DFT results

gaseous Pb(C13H22NS2)2 (C13H22NS2 has SMILES S=C([S-])N(C1CCCCC1)C1CCCCC1), from the P21/c structure with 4 formula units per primitive unit cell / rev-vdW-DF2 / μ 4.93 D / mean Pb-S bond length 2.786 Å
aqueous cleavage of the Si-C bond of Si(OH)F2-CH2SiH3 (a cluster model of SiC or SiCO) by water (helped by ethylenediamine), microsolvated by 3 extra waters, 1 mol/L etchant, associative route / LC-ωPBE-D3(BJ)/SMD//B3LYP-D4 (remark: this method missed its lab check) / Δ‡G at 25 °C (greatest increase from the reactants or any preceding local minimum) 138.0 kJ/mol / log10(k_Eyring/s⁻¹) per bond at 25 °C with 1 mol/L etchant -11.4
hexagonal gallium mononitride, F-Ge pair (F_i–Ge_Ga), charge +1, spin 1/2, about C1 symmetry, nucleus: Ga with 4 N at 1.95 to 1.97 Å, 2.65 Å from the atom with the most spin / DFT-HSE06 (remark: this charge is never the stable one; the isotropic part lacks core polarization) / principal value of A(⁶⁹Ga) closest to zero -32.3 MHz / ⁶⁹Ga principal hyperfine coupling constant (second largest in magnitude) -34.4 MHz / largest-magnitude principal value of the ⁶⁹Ga hyperfine tensor -35.5 MHz
vitreous ZnSnO3, reaction Zn-O + H2O → Zn-OH + H-O of one molecule with one Zn-O bond, attack at Zn in 5-fold O coordination, breaking a typical 2.06 Å bond to O, which has 2 Sn and 2 Zn nearest neighbors and bond angles of 104°, 109° and 110° with that bond / transition-state theory on r2SCAN+rVV10 (remark: not checked against measurements; a learned potential made the glass; other bonds change too; the highest of 2 saddles; the H passes by way of another atom; a higher saddle may lie on the way; no tunnelling or back reaction) / log₁₀(k_0/s⁻¹) at 25 °C, with the zero-point term absorbed into the prefactor k_0 12.8 / log₁₀(k_0/s⁻¹) at 400 °C, with the zero-point term absorbed into the prefactor k_0 13.2 / log₁₀(k_0/s⁻¹) at 900 °C, with the zero-point term absorbed into the prefactor k_0 13.3
amorphous 2:3:1 indium-gallium-zinc oxide, O atom (of a hydroxyl; neighbours In at 2.20 Å (which has 6 O), In at 2.22 Å (6 O); H at 0.974 Å; 0.97 Å from the defect) at interstitial H (charge +1; as a hydroxyl; nearest metals Ga at 2.6 Å, In at 2.7 Å, In at 2.7 Å, Zn at 3.2 Å and Ga at 3.2 Å) / LAK ΔSCF on r2SCAN geometries (remark: a learned potential made the glass; includes a lasting rearrangement of the glass; without the cell's charged background, about 0.2 eV higher per unit of positive charge) / O 1s core-level binding energy shift relative to the O average in the defect-free film 1.08 eV
cubic AlN (aluminium nitride) (F-43m), substitutional Ge on the N site at the (111) intrinsic stacking fault, in the q = -1 charge state / r2SCAN (VASP) / Bader charge on Ge at the site closest to the fault plane -2.7 e / minimum Ge–Al separation for the site nearest the fault plane 2.192 Å / off-center displacement of Ge at the site closest to the fault plane 0.01 Å / QTAIM charge of Ge at a site remote from the fault -2.6 e / shortest Ge–Al bond length far from the fault 2.193 Å / Ge off-site displacement (far from the fault plane) 0.01 Å
ZnTe (F-43m), in shear on (111) along [-1-12], other stresses relaxed / DFT-r2SCAN / normal strain ε_n across the shear plane at γ = 21% 1.4 % / normal strain ε_n across the shear plane at γ = 24.5% 2.1 % / normal strain ε_n across the shear plane at γ = 28% 2.9 % / normal strain ε_n across the shear plane at γ = 31.5% 4.0 % / normal strain ε_n across the shear plane at γ = 33.2% 4.6 % / normal strain ε_n across the shear plane at γ = 35% 5.8 %
c-boron nitride, Si-Mg pair (SiB–MgB), lowest-energy structure taken separately for each charge / DFT-r2SCAN (remark: one charge would lose its carrier to a band; not checked against measurements) / E(+/0) - E_VBM -0.19 eV / d(E_T − E_V)/dp, +1/0 level 0 meV/GPa / d(E_C − E_T)/dp, +1/0 level 3 meV/GPa
(0001) surface of α-Al2O3, hydroxylated with 15.3 bridging OH per nm², reaction O-GaEt2* + H2O → O-GaEt(OH)* + C2H6 (co-reactant's ligand exchange; following O-H* + GaEt3 → O-GaEt2* + C2H6; the grafted Ga is bonded to one O and one OH of the surface), 1.37 nm² supercell / r2SCAN+rVV10 (remark: not checked against measurements) / ΔE_rxn (separated reactants → separated products) -1.19 eV / reaction energy ΔE from non-interacting reactants to adsorbed products, desorption not included -1.44 eV / energy required to desorb the gaseous product 0.25 eV
the reaction Rh(acac)(cod)* → Rh(CH3C(O)CHC(CH2)O)(cod)* + H* on Rh(111) precovered with 11.4 Al per nm², 1.57 nm² cell, acac: acetylacetonate, cod: 1,5-cyclooctadiene / harmonic transition-state theory on optB88-vdW//rev-vdW-DF2 (remark: the same calculation in rev-vdW-DF2 missed its lab check on clean surfaces' barriers; a bond is so stretched that an adsorbate may be little more than its pieces; the layer has a lower arrangement that the search missed; the surface itself rearranges; the search may have missed a lower arrangement of the layer; may be too fast, as any rise to the separated fragments isn't counted) / lg(k_fwd/s⁻¹) at 200 °C -2.9 / lg(k_fwd/s⁻¹) at 300 °C -0.2 / lg(k_fwd/s⁻¹) at 400 °C 1.8
amorphous 2:1:3 indium-gallium-zinc oxide, O atom (bonded to 1 In and 2 Zn; 3.35 Å from the defect) at an O vacancy (charge 0; the missing O was bonded to 3 In; nearest metals In at 1.9 Å, In at 2.0 Å, In at 2.6 Å, Ga at 2.7 Å and Ga at 3.2 Å) / HSE06 on r2SCAN geometries (remark: such values missed their lab check; a learned potential made the glass) / C_Q(¹⁷O) 4.12 MHz
reaction CoCp(CO)2* → Co(cyclo[CCHCHCHCH])(CO)2* + H* on Co/Si-terminated CoSi(100) precovered with 5.1 I per nm², surface cell area 1.56 nm² / harmonic transition-state theory on rev-vdW-DF2 (remark: this method missed its lab check on clean surfaces' barriers; the barrier may be too high, as the path starts above the reactants' lowest state; may be too fast, as any rise to the separated fragments isn't counted) / lg(k_fwd/s⁻¹) at 200 °C 6.9 / lg(k_fwd/s⁻¹) at 300 °C 7.9 / lg(k_fwd/s⁻¹) at 400 °C 8.7 / log10 of the reactive sticking coefficient at 300 °C, neglecting site blocking by the layer -7.0
orthorhombic RhSi (rhodium monosilicide) (Pnma), Os on the Rh site (OsRh) / DFT-r2SCAN (remark: not checked against measurements) / Os impurity formation energy, referenced to bulk Os and bulk Rh 1.01 eV
GaF3(01-12) with a single extra GaF3 formula unit, reaction Ga(OCH3)* + F* + CH3OH(g) → Ga(OCH3)2* + HF(g) at the added Ga atom (originally bonded to 6 F), 2.01 nm² surface cell / r2SCAN+rVV10 (remark: not checked against measurements; a state may be metastable) / reaction energy of ligand uptake -0.18 eV
a-SiO2 (1 OH per 6 Si, Si36O75H6 supercell), reaction Si-OH + CH3OH → Si-OCH3 + H2O of one molecule with one Si-OH bond, at one 1.62 Å bond picked for a low product, with the attacked Si bonded to 4 O, and the leaving O to 1 H and 1 Si at an angle of 115° to the bond, before the molecule comes / r2SCAN+rVV10 (remark: the glass is a bond-switching model) / partial charge of the attacked silicon from Bader analysis 3.26 e / AIM charge on the departing oxygen atom -1.46 e
reaction Al(N(CH3)2)3* → Al(N(CH3)2)2* + N(CH3)2* on Al/Ni-terminated NiAl(110) precovered with 2.4 dmap per nm², 1.64 nm² cell, dmap: 1-dimethylamino-2-propoxide / harmonic transition-state theory on rev-vdW-DF2 (remark: this method missed its lab check on clean surfaces' barriers; the surface itself rearranges; the layer rearranges into a higher form than its reference, and a lower one may exist; the layer has a lower arrangement that the search missed; may be too fast, as any rise to the separated fragments isn't counted) / lg(k_fwd/s⁻¹) at 200 °C 5.1 / lg(k_fwd/s⁻¹) at 300 °C 6.6 / lg(k_fwd/s⁻¹) at 400 °C 7.6